Computed values

When As substituting for Te (site 3 of 3) in Hg5SSeTe3 (Cm) (1 in 9) is calculated with r²SCAN, the calculated gap between filled and empty levels is 0.000 eV. When the point defect V_Sb⁰ (site 4 of 6) in Al5InSb6 (Pm) (simulation box of 24 atoms) is calculated with GGA-PBEsol, the calculated gap between filled and empty levels is 0.000 eV. We ran DD-r²SCANH on the point defect Zn_Nb in ilmenite lithium niobate (12.5% Zn-doped) and found that its calculated gap between filled and empty levels is 3.068 eV, its net spin moment of the cell is 3 μB and its largest spin moment on one atom is 0.765 μB. We ran mBEEF on the point defect Lu_Sr in strontium peroxide (Cmcm) (1 in every 12 substituted) and found that its calculated gap between filled and empty levels is 1.761 eV.